{"formula": "monoclinic Cu2 O3 V1", "sg": "C2/m", "xc": "r2SCAN+U", "remark": "the magnetic order is undecided", "max. atomic moment [μB]": 1.51, "saturation magnetization [T]": 0.00, "absolute DOS spin polarization at EF [%]": 100, "energy gain of the FM state over the most stable alternative spin configuration [meV per magnetic atom]": -30}